Calculated properties

With PBEsol, we obtain for tetragonal BiNi4Ag4 (space group I4/mmm, tetragonal) (at the lattice parameters of Ag4Cd4Bi) a magnetic moment of 0.27 μB/atom.
Calculations on Ni2CuAuSe8 (space group C2/m) with PBEsol+DMFT yield a largest lasting moment of a d shell in the paramagnet of 0.151 μB, a largest instantaneous moment of a d shell of 1.094 μB and a mass enhancement of the quasiparticles of 1.164.
With r2SCAN, we obtain for monoclinic HgZnCu4Ge2S2Se6 (space group Cm, monoclinic) (+3% equibiaxial strain in (001), other strain components zero) an energy relative to the unstrained cell of 17.13 meV/atom and a mean in-plane stress, positive in tension of 4.106 GPa.
With PBEsol+DMFT, we obtain for hexagonal Nb6HfP4 (space group P-6m2, hexagonal) a largest lasting moment of a d shell in the paramagnet of 0.128 μB, a largest instantaneous moment of a d shell of 1.725 μB and a mass enhancement of the quasiparticles of 1.093.
With HSE06, we obtain for orthorhombic Al2ZnO4 (space group Cmcm, orthorhombic) a theoretical band gap of 5.47 eV.
Calculations on monoclinic LaAcBa2O4I2 (space group Cm, monoclinic) with HSE06 yield a theoretical band gap of 4.61 eV.
With BEEF-vdW, we obtain for rhombohedral NbMnO3 (space group R-3c, rhombohedral) (in the ferromagnetic phase) a density of states within about 0.2 eV of the Fermi level of 0.319 states/eV per atom, a spin polarisation near the Fermi level of -84.73 % and a largest spin moment on one atom of 4.313 μB.
Experiment gives CdSe (P63mc) a band gap of 1.75 eV (n-type). Calculations on cadmoselite (CdSe) with PBE0-1/3 yield a theoretical band gap of 2.72 eV.
Calculations on rhombohedral CrAs2Se6 (space group R3, rhombohedral) (+1.6% isotropic strain within the (0001) plane) with LDA (remark: doubtful: the run may have ended in a false, metastable or unconverged electronic or spin state) yield a magnetic moment of 0.00 μB/atom.
With vdW-DF2, we obtain for trigonal Zn5Pb3S6Te2 (space group P3m1, trigonal) (at the lattice parameters of Cd3Zn5S6Te2) a theoretical band gap of 0.68 eV.
With PBEsol, we obtain for rhombohedral Sn3Si2 (space group R3m, rhombohedral) (+1.6% axial strain along [11-20] at fixed cross-section) a theoretical band gap of 0.00 eV.
Calculations on PbSnO3 (space group Pm-3m) (on the lattice of PbTiO3) with r2SCAN yield a hole mass (harmonic mean over directions) of 0.664 m_e.
Calculations on tetragonal BiLa (space group P4/mmm, tetragonal) (at a pressure of 4.5 GPa) with SCAN (remark: doubtful) yield a mean Fermi velocity of 3.967 10⁵ m/s.
With GLLB-SC, we obtain for trigonal SiP2O6F2 (space group P-3, trigonal) (+1.5% isotropic strain within the (0001) plane) (remark: doubtful) a hole mass (harmonic mean over directions) of 3.115 m_e.
With PBEsol, we obtain for monoclinic HgRb2Se2 (space group C2/m, monoclinic) a volume of 38.1 Å³/atom.
Calculations on rhombohedral Gd4Rb3CsS8 (space group R-3m, rhombohedral) with r2SCAN yield a bulk modulus of 44 GPa.
With PBEsol, we obtain for hexagonal MoMgN2 (space group P6_3/mmc, hexagonal) a hole mass (harmonic mean over directions) of 0.412 m_e.
Calculations on Al2BN2P (space group P3m1) with MACE-MPA-0 (machine-learned potential) (remark: without LO-TO splitting) yield a highest zone-center phonon of 1094 cm-1.
Calculations on orthorhombic Pd2Fe5Mn (space group Pmmm, orthorhombic) (+1% isotropic strain within the (001) plane) with r2SCAN yield a magnetic moment of 2.40 μB/atom.
With EAM (force field), we obtain for hexagonal Co7Ti (space group P-6m2, hexagonal) an elastic constant C44 of 55.87 GPa, a Poisson's ratio (Hill average) of 0.348, a longitudinal speed of sound in a polycrystal of 5.551 km/s, a transverse speed of sound in a polycrystal of 2.678 km/s and an elastic Debye temperature of 393.0 K.
With r2SCAN, we obtain for Sc3GeN2 (space group P63/mmc) (at 3 GPa) a lattice constant a of 3.206 Å, a lattice constant c of 18.60 Å, a density of 4.724 g/cm³, a mean distance to the nearest neighbour of 2.311 Å, a shortest distance from Ge to its first shell of neighbours of 2.845 Å and a longest distance from Ge to its first shell of neighbours of 3.206 Å.
Calculations on trigonal Al2Cr3MoC2 (space group P3m1, trigonal) (+1% isotropic strain within the (10-10) plane) with PBEsol yield a density of states within about 0.2 eV of the Fermi level of 0.780 states/eV per atom, an energy relative to the unstrained cell of 3.105 meV/atom and a mean in-plane stress, positive in tension of 4.203 GPa.
When unstrained NpO2F2 (R-3m) is measured, the density is 6.41 g/cm³ (calculated from X-ray cell, X-ray diffraction). When unstrained NpO2F2 (UO2F2 type, R-3m) is measured, a = 4.178, c = 15.8 Å. Calculations on rhombohedral NpO2F2 (space group R-3m, rhombohedral) (uniaxially strained by +3% along [11-20]) with rVV10 yield a lattice constant c of 14.79 Å, a density of 6.552 g/cm³, a mean distance to the nearest neighbour of 2.028 Å, a shortest distance from O to its first shell of neighbours of 1.773 Å, a longest distance from O to its first shell of neighbours of 1.773 Å and a mean transverse strain of -0.949 %.
With PBEsol, we obtain for cubic AgPd (space group Fd-3m, cubic) a theoretical band gap of 0.00 eV.